Calculated properties

We ran rev-vdW-DF2 on the reaction AlF* → Al* + F* on Rh(111) and found that its Al-F bond length in the transition state (breaking bond) is 3.69 angstrom, its abs(ν_imag) at the TS, rigid slab is 74 cm-1, its net Bader charge of the adsorbate at the transition state is 0.61 e and its ΔZPE‡ (forward) is -0.03 eV. We ran r2SCAN+rVV10 on the Ir(100) surface carrying 3.4 adsorbed hydrogen atoms per nm², with no termination before adsorption (lateral cell area of 1.18 nm²) (remark: from a provisional projection) and found that its mean ICOHP of the intact Ir–Ir back bonds before modification, for surface Ir bonded to 2 H of the added atoms is -1.62 eV and its mean ICOHP of the intact Ir–Ir back bonds after modification, for surface Ir bonded to 2 added H is -1.44 eV. We ran DFT (r2SCAN) on wurtzite-type Al₀.₆₇Sc₀.₃₃N with magnesium substituted on 8.33% and hafnium on 8.33% of the cation sites (relaxed lattice parameters and positions (zero stress), one Al₂₄Sc₁₆Hf₄Mg₄N₄₈ SQS, no configurational averaging) and found that its static k value perpendicular to the c-axis at fixed strain is 9.84 and its static dielectric constant along c at fixed strain is 15.43. When bis(ethylcyclopentadienyl)ruthenium adsorbed on a full inhibitor layer of methanesulfonic acid (bound by MeSO3H → CH3SO3* + ½ H2; 5.7 per nm²) on clean (0001) facet of Ru (A = 1.57 nm², P = 10 Pa) is calculated with transition-state theory on r2SCAN+rVV10 (remark: not checked against measurements; the reference layer relaxed to a lower form; with estimated vibrations), the base-10 logarithm of the equilibrium fractional coverage of the intact adsorbate at 250 °C, without reactions is -7.1. We ran RPBE//rev-vdW-DF2 on the reaction Si(CH3)(OCH(CH2N(CH3)2)(CH3))* → dmap* + SiCH3* on Ni(111) (dmap: 1-dimethylamino-2-propoxide) (remark: not checked against measurements) and found that its surface reaction energy ΔE, each adsorbate in its own cell is 0.15 eV. We ran DFT (r2SCAN) on an In atom (bonded to 5 O; to 6 O without the defect; 3.38 Å from the defect) at interstitial H (charge -1; as a hydroxyl; nearest metals Zn at 2.4 Å, Zn at 2.5 Å, In at 2.5 Å, In at 2.9 Å and In at 3.3 Å) in amorphous InGaZnO_x (In/Ga/Zn molar ratio 5/1/3) (remark: such values missed their lab check, which had only other elements; a learned potential made the glass; it may ionize in a larger cell; metals trap two of the electrons, and in HSE06 such forms are almost never as stable as charge +1; includes a lasting rearrangement of the glass) and found that its quadrupole coupling constant C_Q of ¹¹⁵In is -292 MHz and its EFG asymmetry parameter η is 0.80. When a free pair of neutral nitrogen and tellurium atoms (lowest electronic state found, classical scattering, repulsive part of the potential, vs. center-of-mass energy) is calculated with scalar-relativistic MP2 (remark: not checked against measurements), the diffusion cross section at 100 eV is 3.10 Å², the diffusion cross section at 300 eV is 1.79 Å², the diffusion cross section at 1000 eV is 0.859 Å² and the diffusion cross section at 3000 eV is 0.380 Å². When an ordered monolayer of the silanetriol C10H7F17O3Si (O-H* + R-Si(OH)3 → O-Si(OH)2R* + H2O, R = 1H,1H,2H,2H-perfluorodecyl) on hydroxyl-terminated α-Al₂O₃(0001) (bridging OH, 15.3 nm⁻²) (2.56 × 10¹⁴ molecules/cm², 1 per cell) is calculated with r2SCAN+rVV10 on rev-vdW-DF2 geometries (remark: this kind of calculation missed its lab check; such changes were mostly too negative; the silanes aren't cross-linked), the work function change upon coating (vacuum level shift, no band bending) is 0.54 eV. When the gas-phase formation of MoO₂(C₂H₅)Br and Zn(C₂H₅)Br from MoO₂Br₂ and Zn(C₂H₅)₂ via ligand exchange is calculated with ωB97M-V//ωB97X-D3(BJ) (remark: not checked against measurements), the reaction enthalpy ΔHr (298 K) is -66.3 kJ/mol, the Gibbs free energy of the products relative to the reactants at 100 °C and 1 bar is -68.5 kJ/mol, the Gibbs free energy of the products relative to the reactants at 200 °C and 1 bar is -69.2 kJ/mol, the Gibbs free energy of the products relative to the reactants at 300 °C and 1 bar is -69.9 kJ/mol and the Gibbs free energy of the products relative to the reactants at 400 °C and 1 bar is -70.7 kJ/mol. We ran RPBE on a Zr-for-Al substitution in L12 scandium trialuminide (remark: not checked against measurements) and found that its lowest eigenvalue of the elastic dipole tensor (positive for lattice expansion) is 6.2 eV, its intermediate eigenvalue of the elastic dipole tensor (positive for lattice expansion) is 6.2 eV and its highest principal component of the elastic dipole tensor, P_max (positive for expansion of the host) is 9.3 eV. We ran r2SCAN+rVV10//rev-vdW-DF2 on TaCp(CO)3 adsorbed on Al-terminated Al3Ta(110) (remark: the same calculation in rev-vdW-DF2 missed its lab check) and found that its formation energy relative to Ta(s), CH₄(g), H₂O(g) and H₂(g) is 10.65 eV. We ran transition-state theory on ωB97M-V//r2SCAN+rVV10 with a CCSD(T) cluster correction on the reaction GeH4(g) + H* → GeH3* + H2(g) (exchange with a surface group; the molecule's Ge atom gives one of its own H atoms to the leaving group, and takes the surface's) at a surface Si atom on Si(001)-(2×1):H with a single Ge atom directly beneath the reaction site (2.36 nm² slab cell) (remark: not checked against measurements; a lower path may exist) and found that its common logarithm of the barrier-crossing frequency per free site, in s⁻¹, from the gas at 1 Torr and 400 °C is -10.0, its common logarithm of the barrier-crossing frequency per free site, in s⁻¹, from the gas at 1 Torr and 600 °C is -6.5, its common logarithm of the barrier-crossing frequency per free site, in s⁻¹, from the gas at 1 Torr and 800 °C is -4.3, its common logarithm of the barrier-crossing frequency per free site, in s⁻¹, from the gas at 1 Torr and 1000 °C is -2.7, its log10 of the rate coefficient in s⁻¹ for crossing the barrier out of the adsorbed state at 400 °C is -2.6 and its log10 of the rate coefficient in s⁻¹ for crossing the barrier out of the adsorbed state at 600 °C is 1.1. We ran ωB97M-V//ωB97X-D3(BJ) on the reaction PtO₂(g) + e⁻ → PtO⁻(g) + O(g) (remark: not checked against measurements; unsure, as CCSD(T) disagrees) and found that its thermodynamic threshold energy at 0 K is 2.23 eV. We ran r2SCAN+rVV10 on one Al atom on free-standing monolayer 1H-MoS2 with three empty S columns about one ring (where it lands) (remark: this method missed its lab check) and found that its absolute out-of-plane displacement from the sheet mid-plane is 1.41 angstrom. We ran r2SCAN on r2SCAN+rVV10 geometries on a C atom (in C2H6GaO; bonded to 3 H and C) of the adsorbed product of the step O-GaEt2* + H2O → O-GaEt(OH)* + C2H6 (earlier: GaEt3 binds at O-H and loses Et as C2H6) on α-cristobalite SiO₂(101) slab with single (Q3) silanols at a coverage of 4.9 nm⁻² (coverage = 0.61/nm2) (remark: the product may have lower forms) and found that its C Bader charge (ground state) is 0.08 e, its Bader charge on C in the core-hole state, including the charge of the hole is -1.08 e and its number of electrons gained by the adsorbate on core-hole formation from Bader analysis, which overestimates the charge transfer is 0.09. When the initial uptake of tetrakis(tert-butoxo)hafnium after the inhibitor acetic acid (100 Pa; a layer with a one-molecule gap in each cell wherever it stays) on clean Cu(111) compared with amorphous SiO₂ with an OH density of 4.1 nm⁻² (P_prec = 10 Pa) is calculated with transition-state theory on optB88-vdW//r2SCAN+rVV10 (no better than guessing on published processes) (remark: r2SCAN+rVV10 missed its lab check on sticking probabilities; first steps on ideal surfaces, not a film's selectivity; one patch of a glass that a learned potential made; the slab has a lower form; this approach missed its lab check on selectivity; uptake on Cu(111) is rough; uptake on SiO2 may be too high), the decadic logarithm of the uptake rate ratio r(Cu(111))/r(SiO₂) at 150 °C is -20.4.